DFT (r2SCAN) gives Pca2₁ ZrO2 with Sc on 12.5% and Mo on 6.25% of the cation sites (zero external stress, one special quasi-random Zr26Sc4Mo2O64 cell, domain-wall-free switching with interchange of the spacer and polar layers) (remark: the same calculation in r2SCAN+rVV10 missed its lab check; another path to the same state is lower; real films switch at far lower fields) an intrinsic coercive field from the maximum slope of the switching path, forward of 7.6 MV/cm and a homogeneous-switching coercive field from the path's steepest slope, backward of 9.2 MV/cm.
hybrid DFT (HSE06) gives a Si dangling bond (backed by two O and one Si) with added OH near the interface of SiO2 on Si(111) (1.4 Å into the amorphous SiO2 from interface 1) (remark: one site in one model; shallow levels aren't counted; a lower structure may be missing) a Fermi-level-independent charge state within the band gap of Si of 0.00 e.
transition-state theory on r2SCAN+rVV10 gives a single Mn atom adsorbed at the B step edge (triangular microfacet) of Mg(0001) (remark: this method missed its lab check on barriers) an interlayer mass-transport rate per path, hopping mechanism, downward, at 25 °C of 4e+07 s⁻¹, an interlayer mass-transport rate per path, hopping mechanism, downward, at 100 °C of 3e+08 s⁻¹, an interlayer mass-transport rate per path, hopping mechanism, downward, at 250 °C of 3e+09 s⁻¹ and an interlayer mass-transport rate per path, hopping mechanism, downward, at 400 °C of 1.1e+10 s⁻¹.
non-spin-polarized r2SCAN+rVV10//rev-vdW-DF2 predicts that the CH3NH* → CH2NH* + H* step on a NiSi(010) slab (remark: the same calculation in rev-vdW-DF2 missed its lab check; these minima needn't be the lowest) has a forward reaction barrier relative to the local minimum directly before the TS of 0.526 eV and an Ea,rev from the local minimum directly following the TS of 0.017 eV.